Simulation summary

MACE-MPA-0 (machine-learned potential) predicts that substitutional Ru on the Zn site in stannite SnZnCu2S4 (1 out of 5) has a ΔE_sub of 2.06 eV.

HSE06+D3 predicts that AsS2 (#5) has a mean interlayer d-spacing of 4.983 Å.

r2SCAN gives MgRuIrSn (F-43m) a unit cell dimension a of 6.292 Å, a theoretical density of 11.64 g/cc, a ⟨dNN⟩ of 2.724 Å and a shortest interatomic distance of 2.724 Å.

PBEsol predicts that neutral H in an interstitial position in manganese bismuth selenide (MnBi2Se4) (#141) (pure-element reservoirs, 28-atom supercell) has a defect formation energy of 0.59 eV.

rVV10 predicts that a neutral S-on-Se antisite defect (site 2 of 7) in Pt2Ti2SSe7 (#156) (simulation box of 36 atoms) has a density of states within about 0.4 eV of the Fermi energy of 0.417 states/eV per atom.

HISS gives the Mn-Fe-Ni compound MnFe2Ni (#166) a net magnetization of 2.49 μ_B/atom.

HSE06 gives substitutional In on the Y site in yttrium scandium oxide (Y3ScO6) (#148) (1 out of 12) a ΔE_sub of 5.64 eV.

LDA predicts that substitutional Mg on the In site in indium tin antimonide (InSnSb) (#186) (doped with 12.5% magnesium) has a density of states within about 0.4 eV of the Fermi energy of 0.350 states/eV per atom.

vdW-DF3-opt2 gives the (001) surface plane of Y-Sc-Ir compound YScIr (#62) (17.1 Å thick film) a density of states within about 0.2 eV of the Fermi energy of 0.955 states/eV per atom.

vdW-DF3-opt2 predicts that SrZn (Pnma) has a density of states within about 0.4 eV of the Fermi energy of 0.900 states/eV per atom.

optB88-vdW predicts that CsRbSnBr6 (F-43m) has a calculated bandgap energy of 1.14 eV.

r2SCAN+D3(BJ) predicts that neutral H in an interstitial position in silver bismuth tungsten oxide (AgBiW2O8) (#12) (simulation box of 24 atoms) has a net spin magnetization integrated over the cell of 1 μB.